Computed values

crystal  theory  result
antifluorite beryllium carbide  HSEsol  second-order elastic constant C33 619 GPa; second-order elastic constant C44 224 GPa; second-order elastic constant C66 224 GPa
jamesonite Pb4FeSb6S14  rev-vdW-DF2  a-axis lattice constant 3.896 Å; b-axis length 19.213 Å; unit cell dimension c 15.661 Å; β 90.62 °